Computed values

According to HSE06 hybrid DFT, AlAg2 (space group C2/c) (remark: doubtful: it includes the strain energy of another functional's geometry) has a ΔH_f of -0.1 eV atom⁻¹.